{"compound": "α-AlF3(01-12) carrying one AlF3 adspecies", "system": "reaction Al* + 3 F* + 2 CO(g) → AlF3(CO)2(g) at the added Al atom (originally bonded to 5 F), 1.92 nm² cell", "method": "rev-vdW-DF2//r2SCAN+rVV10", "remark": "not checked against measurements", "overall ΔE per removed atom [eV]": 1.87}
{"compound": "missing O atom with H added, near the boundary of amorphous HfO2 on amorphous InGaZn4O7", "system": "6.7 Å into the amorphous InGaZn4O7 from interface 1", "method": "HSE06 hybrid DFT", "remark": "one site in one model; a lower structure may be missing; the passivant doesn't stay bonded at the defect; includes a wider rearrangement of the stack; its depth differs with its charge; not checked against measurements", "passivation reaction energy referenced to H2 molecules, with the Fermi level at mid-gap of amorphous InGaZn4O7 (negative = exothermic) [eV]": -1.54}